Crystal	System	Method	Remark	Isotropic ¹⁷O hyperfine constant a_iso [MHz]	Smallest-magnitude principal value of the ¹⁷O hyperfine tensor [MHz]	¹⁷O hyperfine principal value (intermediate in magnitude) [MHz]	Principal ¹⁷O hyperfine coupling constant of largest magnitude [MHz]
amorphous InGaZnO4 (cooled at 3 K/ps)	O atom (neighbours Ga at 1.82 Å (which has 3 O), In at 2.12 Å (5 O), In at 2.43 Å (6 O); 3.49 Å from the defect) at an O vacancy holding one H (charge 0; as H on metal; the missing O was bonded to 2 In, 1 Ga and 1 Zn; nearest metals Zn at 1.9 Å, Ga at 1.9 Å, In at 2.0 Å, In at 2.4 Å and Zn at 3.2 Å)	HSE06 on r²SCAN geometries	not checked against measurements; a learned potential made the glass; it may ionize in a larger cell; this form is never the stable one in HSE06	-40.0	-23.6	-24.9	-71.5